Relaxed structures from a DFT study of Fe on Zn's site in MgZn7Se8 (F-43m)

They can include metastable forms and reference structures, such as a clean host or a free molecule. Learned potentials proposed many of the starting structures, and made any amorphous part.

A periodic cell (FeMg4Se32Zn27, atomic moments summing to 3.8 μB), relaxed in DD-RSH-CAM with forces of up to 0.13 eV/Å left:
64
Lattice="0 11.4043 0 -11.4043 0 0 0 0 11.4043" pbc="T T T"
Zn -8.552 2.848 0.076
Zn -2.853 2.856 0.075
Zn -8.548 8.555 0.083
Zn -2.854 8.551 0.081
Se -1.406 4.362 1.338
Se -7.114 4.295 1.407
Se -7.072 10.032 1.368
Se -1.412 9.993 1.409
Se -9.929 1.42 1.463
Se -4.272 1.433 1.466
Se -9.976 7.132 1.467
Se -4.261 7.151 1.491
Fe -0.02 2.907 2.795
Zn -2.851 5.626 2.846
Zn -5.785 8.558 2.843
Zn -8.547 11.318 2.847
Zn -5.784 2.849 2.851
Zn -8.554 5.626 2.853
Zn -0.083 8.55 2.853
Zn -2.858 11.32 2.855
Se -7.199 1.446 4.256
Se -1.47 1.443 4.259
Se -9.929 4.238 4.282
Se -4.273 4.236 4.268
Se -7.166 7.138 4.27
Se -1.496 7.148 4.256
Se -9.975 9.934 4.27
Se -4.259 9.908 4.257
Zn -11.314 0.095 5.607
Mg -5.649 0.052 5.65
Zn -5.609 5.794 5.609
Mg -11.362 5.764 5.661
Zn -2.858 2.847 5.787
Zn -8.549 2.853 5.789
Zn -8.553 8.55 5.784
Zn -2.845 8.56 5.786
Se -7.072 4.332 7.074
Se -1.412 4.293 7.114
Se -7.112 9.996 7.11
Se -1.368 10.037 7.069
Se -9.976 1.431 7.173
Se -4.258 1.444 7.198
Se -9.958 7.15 7.2
Se -4.272 7.135 7.17
Zn -5.785 2.858 8.549
Zn -0.085 8.559 8.549
Zn -2.846 11.319 8.547
Zn -0.083 2.849 8.557
Zn -8.546 5.619 8.55
Zn -2.855 5.622 8.556
Zn -5.787 8.55 8.555
Zn -8.554 11.321 8.556
Se -7.166 1.43 9.968
Se -1.497 1.446 9.958
Se -9.975 4.236 9.975
Se -4.262 4.211 9.955
Se -7.197 7.147 9.96
Se -1.468 7.136 9.971
Se -9.958 9.906 9.957
Se -4.274 9.936 9.972
Mg -11.363 0.04 11.342
Zn -5.609 0.094 11.314
Zn -11.315 5.794 11.313
Mg -5.651 5.755 11.351

A periodic cell (FeMg4Se32Zn27, charge -1, atomic moments summing to 2.9 μB), relaxed in DD-RSH-CAM:
64
Lattice="0 11.4043 0 -11.4043 0 0 0 0 11.4043" pbc="T T T"
Zn -8.554 2.842 0.089
Zn -2.842 2.867 0.091
Zn -2.854 8.55 0.086
Zn -8.553 8.554 0.086
Se -1.392 4.369 1.334
Se -7.103 4.3 1.403
Se -7.067 10.024 1.365
Se -1.413 9.997 1.405
Se -9.914 1.424 1.474
Se -4.28 1.428 1.461
Se -9.977 7.135 1.468
Se -4.27 7.158 1.495
Fe -0.013 2.915 2.786
Zn -2.844 5.611 2.836
Zn -5.787 8.559 2.847
Zn -8.551 11.324 2.839
Zn -5.789 2.846 2.855
Zn -8.555 5.614 2.859
Zn -0.089 8.552 2.856
Zn -2.844 11.336 2.867
Se -7.191 1.437 4.265
Se -1.464 1.447 4.255
Se -9.914 4.228 4.277
Se -4.281 4.24 4.274
Se -7.167 7.146 4.272
Se -1.498 7.143 4.264
Se -9.974 9.933 4.275
Se -4.262 9.906 4.254
Zn -11.329 0.106 5.596
Mg -11.333 5.734 5.633
Zn -5.614 5.8 5.608
Mg -5.644 0.051 5.65
Zn -2.845 2.834 5.771
Zn -8.552 2.863 5.784
Zn -8.561 8.549 5.784
Zn -2.851 8.557 5.782
Se -7.066 4.336 7.082
Se -1.413 4.296 7.109
Se -7.117 9.997 7.11
Se -1.379 10.033 7.074
Se -9.975 1.427 7.174
Se -4.263 1.447 7.201
Se -9.965 7.148 7.2
Se -4.275 7.135 7.175
Zn -5.787 2.855 8.547
Zn -0.087 8.561 8.545
Zn -2.85 11.324 8.549
Zn -0.089 2.846 8.555
Zn -8.553 5.616 8.551
Zn -2.852 5.615 8.558
Zn -5.792 8.551 8.554
Zn -8.561 11.323 8.558
Se -4.269 4.207 9.948
Se -7.166 1.429 9.961
Se -1.498 1.438 9.963
Se -9.976 4.233 9.972
Se -7.199 7.147 9.959
Se -1.477 7.148 9.959
Se -9.965 9.906 9.958
Se -4.277 9.932 9.97
Zn -5.614 0.094 11.307
Zn -11.327 5.793 11.313
Mg -11.333 0.069 11.371
Mg -5.647 5.754 11.352

A periodic cell (FeMg4Se32Zn27, charge +2), relaxed in DD-RSH-CAM:
64
Lattice="0 11.4043 0 -11.4043 0 0 0 0 11.4043" pbc="T T T"
Zn -2.855 2.833 0.075
Zn -8.548 2.87 0.072
Zn -8.551 8.557 0.082
Zn -2.852 8.553 0.084
Se -7.119 4.281 1.42
Se -1.406 9.991 1.423
Se -7.087 10.055 1.369
Se -4.261 1.438 1.481
Se -1.253 4.214 1.488
Se -9.978 7.127 1.478
Se -4.238 7.125 1.49
Se -10.075 1.545 1.578
Fe -11.392 2.898 2.806
Zn -8.548 5.629 2.832
Zn -5.784 8.556 2.849
Zn -2.855 11.317 2.833
Zn -5.779 2.848 2.853
Zn -2.856 5.626 2.868
Zn -0.081 8.55 2.854
Zn -8.541 11.307 2.871
Se -1.3 1.592 4.11
Se -7.221 1.464 4.238
Se -10.075 4.125 4.158
Se -1.501 7.152 4.237
Se -4.262 4.221 4.264
Se -7.185 7.114 4.269
Se -9.984 9.942 4.261
Se -4.238 9.933 4.257
Zn -11.298 0.09 5.613
Mg -5.665 0.056 5.645
Zn -5.602 5.796 5.611
Mg -0.019 5.778 5.674
Zn -8.542 2.831 5.798
Zn -2.855 2.868 5.789
Zn -8.553 8.552 5.79
Zn -2.85 8.557 5.789
Se -7.088 4.332 7.052
Se -1.407 4.279 7.115
Se -7.112 9.999 7.106
Se -1.366 10.054 7.052
Se -9.984 1.442 7.164
Se -4.239 1.445 7.173
Se -9.962 7.132 7.178
Se -4.266 7.13 7.172
Zn -5.784 2.853 8.55
Zn -8.551 5.621 8.549
Zn -0.079 8.557 8.549
Zn -2.85 11.318 8.55
Zn -0.082 2.848 8.557
Zn -2.852 5.619 8.553
Zn -5.786 8.553 8.554
Zn -8.553 11.316 8.553
Se -7.185 1.433 9.991
Se -1.5 1.464 9.954
Se -9.978 4.224 9.978
Se -4.237 4.211 9.981
Se -1.466 7.115 9.991
Se -7.204 7.151 9.955
Se -9.961 9.928 9.973
Se -4.266 9.934 9.976
Mg -0.017 0.028 11.328
Zn -5.603 0.091 11.309
Zn -11.282 5.809 11.297
Mg -5.666 5.756 11.349

A periodic cell (FeMg4Se32Zn27, charge +2, atomic moments summing to 3.9 μB), relaxed in DD-RSH-CAM:
64
Lattice="0 11.4043 0 -11.4043 0 0 0 0 11.4043" pbc="T T T"
Zn -2.855 2.848 0.074
Zn -8.553 2.854 0.07
Zn -2.855 8.545 0.08
Zn -8.551 8.554 0.08
Se -7.12 4.288 1.417
Se -1.331 4.304 1.396
Se -7.073 10.044 1.368
Se -1.41 9.992 1.411
Se -9.987 1.449 1.49
Se -4.263 1.435 1.476
Se -9.972 7.135 1.476
Se -4.249 7.14 1.494
Fe -0.003 2.87 2.823
Zn -8.554 5.627 2.845
Zn -5.786 8.555 2.844
Zn -0.085 8.551 2.85
Zn -2.856 11.312 2.844
Zn -5.784 2.846 2.853
Zn -2.852 5.624 2.851
Zn -8.546 11.31 2.852
Se -7.216 1.46 4.244
Se -1.415 1.483 4.221
Se -9.987 4.205 4.247
Se -1.502 7.161 4.245
Se -4.261 4.232 4.27
Se -7.172 7.132 4.27
Se -9.974 9.94 4.269
Se -4.247 9.921 4.258
Zn -11.306 0.089 5.611
Mg -5.668 0.056 5.64
Zn -5.61 5.796 5.61
Mg -11.396 5.785 5.672
Zn -8.546 2.849 5.795
Zn -2.857 2.855 5.794
Zn -8.555 8.548 5.788
Zn -2.849 8.559 5.79
Se -7.074 4.338 7.067
Se -1.409 4.294 7.116
Se -7.11 10 7.109
Se -1.362 10.049 7.062
Se -9.972 1.436 7.172
Se -4.25 1.444 7.188
Se -9.957 7.149 7.198
Se -4.266 7.138 7.174
Zn -5.784 2.858 8.548
Zn -0.087 8.556 8.547
Zn -2.85 11.315 8.545
Zn -0.083 2.848 8.552
Zn -8.55 5.621 8.55
Zn -2.857 5.622 8.556
Zn -5.786 8.554 8.552
Zn -8.553 11.317 8.556
Se -1.504 1.459 9.947
Se -7.171 1.437 9.979
Se -9.973 4.234 9.978
Se -4.247 4.212 9.966
Se -1.463 7.13 9.981
Se -7.196 7.157 9.956
Se -9.954 9.91 9.958
Se -4.265 9.937 9.977
Mg -11.401 0.022 11.31
Zn -5.609 0.092 11.307
Zn -11.302 5.803 11.303
Mg -5.663 5.751 11.345
